DFT results

According to DFT (r2SCAN), BaAg2O2 (space group P-3m1, no. 164) has a bulk modulus of 85 GPa.

At the DFT (r2SCAN) level, Ni5Zn3 (space group Cmmm, no. 65) shows a bulk modulus of 181 GPa.